{"compound": "one Cl atom replacing one O atom in a-InGaZnO4 at a reduced density of 5.24 g/cm³", "method": "DFT (r2SCAN)", "remark": "a learned potential made the glass; not checked against measurements", "O vacancy filling energy standard deviation across sites (½Cl2 as the source, initial charge +2, final charge +1, Fermi energy at the CBM) [eV]": 0.44}